LiY5Se8 in F-43m, No. 216 was studied in r2SCAN+rVV10, where its formation energy equals -2.06 eV per atom.

Within r2SCAN+U, Cr3Ti3Nb2O16 in P1, No. 1 is found to have a formation energy of -2.76 eV per atom.